## BaAu2SiSe2Te2 (C2)
HSE12s results
volume: 31.1 Å³/atom

## Sr6AlFeO2 (Fm-3m)
r²SCAN results
density of states within about 0.4 eV of the Fermi level: 0.774 states/eV per atom
spin polarisation near the Fermi level: -70.46 %
largest spin moment on one atom: 2.767 μB

## calcite CaCO3
GGA-PBEsol results
mean lattice thermal conductivity at 300 K: 2.932 W/(m K)
lattice thermal conductivity across the c axis at 300 K: 2.936 W/(m K)
lattice thermal conductivity along the c axis at 300 K: 2.924 W/(m K)
mean lattice thermal conductivity at 300 K with a single isotope of each element: 2.940 W/(m K)
experiment: thermal conductivity = 4.64 W/(m K) (calcite), thermal conductivity = 3.47 W/(m K) (calcite, single crystal, in the basal plane, 273 K), thermal conductivity = 0.055 W/(cm K) (single crystal, along c, at 273 or 293 K)

## HfTi2ZrN4 (P3m1)
GGA-PBEsol results
density of states within about 0.2 eV of the Fermi level: 0.331 states/eV per atom
shear modulus (Hill average): 149.0 GPa
Young's modulus (Hill average): 378.7 GPa
elastic constant C11: 527.1 GPa
elastic constant C12: 148.8 GPa
elastic constant C13: 134.7 GPa